Simulation summary

rSCAN predicts that orthorhombic ordered Sn₀.₂₅Ge₀.₇₅Se [Pmmm] has a V/N of 23.5 A^3/atom.
HSE06 predicts that trigonal As₂Ga₃P [P3̄m1] (in the unit cell of In₃PAs₂) has a N(E) within ~0.2 eV of E_F of 0.490 states/eV per atom.
r²SCAN gives orthorhombic Ag₅Cr [Cmmm] (↑↑↓ spin order) a magnetic moment of 0.26 μ_B/atom.
MS0 predicts that cubic LiLuNiSn [F4̄3m] has a V/N of 16.2 A^3/atom.
r2SCAN+D3(BJ) gives triclinic C₂₀H₁₃Br₂As [P1̄] a V/N of 11.6 A^3/atom.
PET-MAD-S 1.6+D3(BJ) (machine-learned potential) predicts that trigonal Ga₂In₄Se₃Te₃ [P3m1] (under biaxial strain of -1.2% in the (0001) plane) has a V/N of 30.1 A^3/atom.
PBEsol predicts that tetragonal Ga₅Mn₄Ni [P4/mmm] has a V/N of 12.6 A^3/atom.
r²SCAN gives monoclinic GePtV [P2₁/m] an enthalpy of formation of -0.44 eV per atom.